Calculated properties

## tetragonal Ca2Cu3AgSb4 (space group P-4m2)
r²SCAN results
Ca 3d PDOS at EF (states/eV/Ca atom): 0.14
Cu 3d PDOS at EF (states/eV/Cu atom): 0.11
Ag 4d PDOS at EF (states/eV/Ag atom): 0.074
Sb 5s PDOS at EF (states/eV/Sb atom): 0.034
Sb 5p PDOS at EF (states/eV/Sb atom): 0.39

## hexagonal Rh6Ge2Si (space group P-62m)
r²SCAN results
Rh 4d PDOS at EF (states/eV/Rh atom): 1.08
Ge 4s PDOS at EF (states/eV/Ge atom): 0.025
Ge 4p PDOS at EF (states/eV/Ge atom): 0.18
Si 3p PDOS at EF (states/eV/Si atom): 0.16

## monoclinic NbPd2Cu2 (space group C2/m)
r²SCAN results
Nb 4d PDOS at EF (states/eV/Nb atom): 0.75
Pd 4d PDOS at EF (states/eV/Pd atom): 0.20
Cu 3d PDOS at EF (states/eV/Cu atom): 0.059

## SrAu2Ga (space group R-3m)
r²SCAN results
Sr 4d PDOS at EF (states/eV/Sr atom): 0.32
Au 5d PDOS at EF (states/eV/Au atom): 0.082
Ga 4s PDOS at EF (states/eV/Ga atom): 0.066
Ga 4p PDOS at EF (states/eV/Ga atom): 0.72

## Zr5GaBi3 (space group P63/mcm)
r²SCAN results
Zr 4d PDOS at EF (states/eV/Zr atom): 0.59
Ga 4s PDOS at EF (states/eV/Ga atom): 0.015
Ga 4p PDOS at EF (states/eV/Ga atom): 0.11
Bi 6s PDOS at EF (states/eV/Bi atom): 0.014
Bi 6p PDOS at EF (states/eV/Bi atom): 0.085

## TaNiAl (space group Imma)
r²SCAN results
Ta 5d PDOS at EF (states/eV/Ta atom): 1.01
Ni 3d PDOS at EF (states/eV/Ni atom): 0.57
Al 3p PDOS at EF (states/eV/Al atom): 0.16

## orthorhombic Sc2MgIn5 (space group Amm2)
r²SCAN results
Sc 3d PDOS at EF (states/eV/Sc atom): 0.81
In 5s PDOS at EF (states/eV/In atom): 0.070
In 5p PDOS at EF (states/eV/In atom): 0.24

## monoclinic Hf3IrSi3 (space group C2/m)
r²SCAN results
Hf 5d PDOS at EF (states/eV/Hf atom): 0.62
Ir 5d PDOS at EF (states/eV/Ir atom): 0.48
Si 3p PDOS at EF (states/eV/Si atom): 0.13

## HfZr2Co4As4 (space group Pm)
r²SCAN results
Hf 5d PDOS at EF (states/eV/Hf atom): 0.44
Zr 4d PDOS at EF (states/eV/Zr atom): 0.31
Co 3d PDOS at EF (states/eV/Co atom): 0.63
As 4s PDOS at EF (states/eV/As atom): 0.008
As 4p PDOS at EF (states/eV/As atom): 0.080

## rhombohedral Ti3V3Ga2 (space group R32)
r²SCAN results
Ti 3d PDOS at EF (states/eV/Ti atom): 0.76
V 3d PDOS at EF (states/eV/V atom): 0.90
Ga 4s PDOS at EF (states/eV/Ga atom): 0.019
Ga 4p PDOS at EF (states/eV/Ga atom): 0.24

## La4ZnGaO (space group Cmcm)
r²SCAN results
La 5d PDOS at EF (states/eV/La atom): 0.93
La 4f PDOS at EF (states/eV/La atom): 0.16
Zn 3d PDOS at EF (states/eV/Zn atom): 0.012
Ga 4s PDOS at EF (states/eV/Ga atom): 0.015
Ga 4p PDOS at EF (states/eV/Ga atom): 0.29
O 2p PDOS at EF (states/eV/O atom): 0.028

## monoclinic Y3Pd4Zn2 (space group C2/m)
r²SCAN results
Y 4d PDOS at EF (states/eV/Y atom): 0.85
Pd 4d PDOS at EF (states/eV/Pd atom): 0.14
Zn 3d PDOS at EF (states/eV/Zn atom): 0.008

## rhombohedral Ca3Ta3VN8 (space group R-3m)
r²SCAN results
Ca 3d PDOS at EF (states/eV/Ca atom): 0.16
Ta 5d PDOS at EF (states/eV/Ta atom): 0.35
V 3d PDOS at EF (states/eV/V atom): 1.91
N 2p PDOS at EF (states/eV/N atom): 0.096

## orthorhombic Ca5Al2 (space group Ibam)
r²SCAN results
Ca 3d PDOS at EF (states/eV/Ca atom): 0.19
Al 3p PDOS at EF (states/eV/Al atom): 0.58

## orthorhombic FeZrTe2 (space group Pmna)
r²SCAN+rVV10 results
Fe 3d PDOS at EF (states/eV/Fe atom): 0.81
Zr 4d PDOS at EF (states/eV/Zr atom): 0.66
Te 5s PDOS at EF (states/eV/Te atom): 0.006
Te 5p PDOS at EF (states/eV/Te atom): 0.16

## orthorhombic Y2ScPdGa3Ge2 (space group Amm2)
r²SCAN results
Y 4d PDOS at EF (states/eV/Y atom): 0.58
Sc 3d PDOS at EF (states/eV/Sc atom): 0.71
Pd 4d PDOS at EF (states/eV/Pd atom): 0.28
Ga 4s PDOS at EF (states/eV/Ga atom): 0.078
Ga 4p PDOS at EF (states/eV/Ga atom): 0.25
Ge 4s PDOS at EF (states/eV/Ge atom): 0.044